Calculated properties

Fe3Co [P4/mmm], (100) surface plane
functional: r2SCAN
remark: on the Fe side of (100), next to Fe
Ea(N2* dissociation, r2SCAN): 1.52 eV
dissociative adsorption barrier of gas-phase N2 (r2SCAN): 0.54 eV
energy of dissociatively adsorbed N2 with adjacent fragments, using the r²SCAN functional: -0.25 eV
energy of the N2 dissociation transition state with the r2SCAN functional: 0.541 eV

MgZn2S3 [Cmc2_1]
functional: G0W0 from r2SCAN (with r2SCAN's spin-orbit coupling added)
theoretical Eg^dir (G0W0+SOC): 4.33 eV
theoretical energy difference between the lowest direct and fundamental quasiparticle gaps (G₀W₀ including spin–orbit coupling): 0.00 eV

SrMgF4 (strontium magnesium tetrafluoride) [Cmc2_1]
functional: r2SCAN
theoretical energy band gap: 7.77 eV

PbSnSe2 [R-3m], (10-14) surface
functional: RPBE
surface energy γ: 0.08 J/m2

Ag2MoO4 [Fd-3m]
functional: HSE06
minimum direct CB1–CB2 splitting near the CBM (HSE06, up to 5 eV): 0.73 eV

AlSiO3 [P-31m]
functional: r2SCAN
net spin moment: 0.00 μB per atom

BiSbTe2S [R3m]
functional: r2SCAN+rVV10
theoretical energy band gap: 0.46 eV

VZn6 [Fm-3m]
functional: r2SCAN+rVV10
atomic volume: 15.3 Å^3/atom

SmPtGe2 [Immm]
functional: r2SCAN
enthalpy of formation: -0.97 eV per atom

LaTaO4 [Pbca]
functional: HSEsol
theoretical energy band gap: 4.05 eV

Sb2TeS5 [Cmcm]
functional: r2SCAN+D4
enthalpy of formation: -0.08 eV per atom

yavapaiite-type BaGe(PO4)2
functional: r2SCAN+rVV10
enthalpy of formation: -2.61 eV per atom

Hg3SiS2F6 [P-3m1]
functional: r2SCAN+rVV10
enthalpy of formation: -1.99 eV per atom

Li3Ta12O31 [Pm]
functional: r2SCAN
enthalpy of formation: -2.98 eV per atom

K3Nb(O2)4 [I-42m]
functional: HSE06
theoretical min. direct gap: 4.78 eV
theoretical band gap with SOC: 4.64 eV

NaAlSe2 [I-42d], (101) surface
functional: r2SCAN
remark: perhaps lowered by a distortion
surface energy γ: 0.49 J/m2